{"formula": "α-cristobalite SiO2(101) with 4.9 single silanols per nm²", "case": "band of the bend of OH bonded to Si (mixed with the Si-O stretch of OH bonded to Si; the higher in wavenumber of 2 such; one mode per cell) at the reacting site after the step O-HfI3* + H2S → O-HfI2(SH)* + HI (earlier: HfI4 binds at O-H and loses I as HI), 1.6 nm² cell", "xc": "GGA-PBEsol", "remark": "not checked against measurements; the product may have lower forms; rough, from few k-points", "infrared intensity (per cell, summed over both in-plane directions) [km/mol]": 53}